First-principles data

Formula & Space group & Method & Result \\
\hline
PdCl2 & C2/c & HSE06+D3 & net spin moment 0.0 μ_B/atom \\
SmAcAl & Pnma & PBEsol with Hubbard-I f levels & calculated electronic gap E_g in the Hubbard-I treatment, where it is closed or a 4f state defines it 0.0 eV \\